Simulation summary

## CaAg2Bi2 (131) [Cmcm, #63]
r2SCAN results
remark: perhaps lowered by a distortion
γ_surf: 0.52 J/m²